Formula; Space group; Functional; Result
In2TeSe4; I4/m; r2SCAN+rVV10; "mean phonon frequency ⟨ω⟩ for In atoms 120 cm-1; mean phonon frequency ⟨ω⟩ for Te atoms 93 cm-1; mean phonon frequency ⟨ω⟩ for Se atoms 138 cm-1"
KBa3NbO6; R-3c; r2SCAN; "mean phonon frequency ⟨ω⟩ for K atoms 174 cm-1; mean phonon frequency ⟨ω⟩ for Ba atoms 100 cm-1; mean phonon frequency ⟨ω⟩ for Nb atoms 241 cm-1; mean phonon frequency ⟨ω⟩ for O atoms 347 cm-1"
FeN; F-43m; r2SCAN; "mean phonon frequency ⟨ω⟩ for Fe atoms 235 cm-1; mean phonon frequency ⟨ω⟩ for N atoms 502 cm-1"
La2MgHfO6; P21/c; r2SCAN; "mean phonon frequency ⟨ω⟩ for La atoms 131 cm-1; mean phonon frequency ⟨ω⟩ for Mg atoms 327 cm-1; mean phonon frequency ⟨ω⟩ for Hf atoms 168 cm-1; mean phonon frequency ⟨ω⟩ for O atoms 392 cm-1"